DFT results

r2SCAN+rVV10 predicts that CdSb₂O₆ (P2₁2₁2) has a mass density of 7.11 g/cm^3 and a cohesive energy per atom of 4.11 eV per atom.